Simulation summary

| compound | system | functional | remark | result |
|---|---|---|---|---|
| amorphous In-Ga-Zn oxide (In:Ga:Zn = 2:1:3) | O atom (of a hydroxyl; neighbours Zn at 2.06 Å (which has 4 O), In at 2.08 Å (5 O), Zn at 2.26 Å (5 O); H at 1.039 Å; 1.04 Å from the defect) at an O vacancy holding two H (charge +2; as one H on metal and a hydroxyl; the missing O was bonded to 3 In and 1 Zn; nearest metals In at 2.0 Å, Zn at 2.3 Å, In at 2.4 Å, In at 2.8 Å and Zn at 2.8 Å) | LAK on r2SCAN geometries | such values missed their lab check; a learned potential made the glass | C_Q (e²qQ/h) of ¹⁷O 3.63 MHz; asymmetry parameter η of the electric field gradient tensor 0.52 |
| amorphous GaZnO_x (Ga/Zn = 2/1) | O atom (bonded to 3 Ga at 1.86 to 1.90 Å), defect-free, quenched sample 8 | HSE06 on r2SCAN geometries | such values missed their lab check; a learned potential made the glass | C_Q (e²qQ/h) of ¹⁷O 5.57 MHz |
| amorphous InZnO_x (In/Zn = 1/5) | O atom (bonded to 2 In and 2 Zn at 1.88 to 2.17 Å), defect-free, quenched sample 3 | HSE06 on r2SCAN geometries | such values missed their lab check; a learned potential made the glass | C_Q (e²qQ/h) of ¹⁷O -2.09 MHz |
| amorphous oxide with a metal composition of In:Ga:Zn = 1:4:1 | O atom (bonded to 1 In, 1 Ga and 1 Zn; 3.86 Å from the defect) at interstitial H (charge -1; as a hydroxyl; nearest metals Ga at 2.5 Å, In at 2.7 Å, In at 2.8 Å, In at 3.2 Å and Ga at 3.2 Å) | HSE06 on r2SCAN geometries | such values missed their lab check; a learned potential made the glass; metals trap two of the electrons, and in HSE06 such forms are almost never as stable as charge +1 | C_Q (e²qQ/h) of ¹⁷O 5.27 MHz |
| amorphous oxide with a metal composition of In:Ga:Zn = 1:3:6 | O atom (bonded to 2 Ga and 1 Zn; 2.75 Å from the defect) at interstitial H (charge -1; as a hydroxyl; nearest metals Zn at 2.3 Å, Zn at 2.4 Å, Ga at 2.6 Å, Zn at 2.6 Å and In at 3.0 Å) | LAK on r2SCAN geometries | such values missed their lab check; a learned potential made the glass; metals trap two of the electrons, and in HSE06 such forms are almost never as stable as charge +1; includes a lasting rearrangement of the glass | C_Q (e²qQ/h) of ¹⁷O 4.53 MHz |
| amorphous InZnO_x (In/Zn = 2/1) | O atom (bonded to 3 In; 2.97 Å from the defect) at an O vacancy (charge 0; the missing O was bonded to 3 In and 1 Zn; nearest metals Zn at 1.8 Å, In at 1.8 Å, In at 2.5 Å, In at 2.7 Å and Zn at 3.8 Å) | HSE06 on r2SCAN geometries | such values missed their lab check; a learned potential made the glass | C_Q (e²qQ/h) of ¹⁷O 3.97 MHz |
| amorphous InGaO_x (In/Ga = 2/1) | O atom (bonded to 3 In; 3.43 Å from the defect) at an O vacancy with one H 4.1 Å away (charge -1; as H on metal; the missing O was bonded to 1 In and 2 Ga; the metals nearest to the vacant site are In at 1.6 Å, In at 1.6 Å, In at 2.9 Å, In at 3.2 Å and Ga at 3.5 Å) | HSE06 on r2SCAN geometries | such values missed their lab check; a learned potential made the glass; metals trap two of the electrons, and in HSE06 such forms are almost never as stable as charge +1; the sign means little, as η is near 1 | C_Q (e²qQ/h) of ¹⁷O -4.51 MHz |
| amorphous In-Ga oxide (In:Ga = 1:5) | O atom (bonded to 3 Ga; 3.21 Å from the defect) at an O vacancy with two H 4.2 and 7.2 Å away (charge +2; as one H on metal and a hydroxyl; the missing O was bonded to 3 Ga; the metals nearest to the vacant site are Ga at 1.9 Å, Ga at 2.2 Å, Ga at 2.3 Å, Ga at 3.0 Å and Ga at 3.0 Å) | r²SCAN | such values missed their lab check; a learned potential made the glass | C_Q (e²qQ/h) of ¹⁷O 4.19 MHz; asymmetry parameter η of the electric field gradient tensor 0.56 |